DFT results

## Rh2NbSn [I4/mmm]
r2SCAN meta-GGA results
n(Sn 5p) per atom summed over filled states: 2.8
normalized first moment of the occupied Sn 5p projected density of states about EF: -4.36 eV

## MnGa [I4/mmm, No. 139]
r2SCAN meta-GGA results
volume-normalised absorption cross-section of a small spherical particle in water over 400–700 nm: 14 μm²/μm³
volume-normalised absorption cross-section of a small spherical particle in water over 700–1350 nm: 5.6 μm²/μm³